Computed values

| formula | space group | system | theory | remark | result |
|---|---|---|---|---|---|
| 4H-silicon carbide | - | substitutional Cl on the C site complexed with substitutional Ti on the Si site, 4H polytype, charge +2, spin 1/2, on the quasi-cubic site of C and the quasi-cubic site of Si, about Cs symmetry, nucleus: Si with 4 C at 1.85 to 1.94 Å, 2.67 Å from the atom with the most spin, mean of 2 alike | HSE06 hybrid DFT | - | net spin on the atom (in its Voronoi cell) 0.018 electrons; net s spin on the atom (in its PAW sphere) 0.002 electrons; net p spin on the atom (in its PAW sphere) -0.002 electrons; net d spin on the atom (in its PAW sphere) 0.009 electrons |
| polar orthorhombic hafnium oxide | #29 | substitutional La on the Hf site, charge 0, spin 1/2, about C1 symmetry, nucleus: Hf with 7 O at 2.04 to 2.25 Å, 3.13 Å from the atom with the most spin | r²SCAN on HSE06 geometries | a lower, rearranged state exists; the electron may be partly the host's own | net spin on the atom (in its Voronoi cell) -0.005 electrons |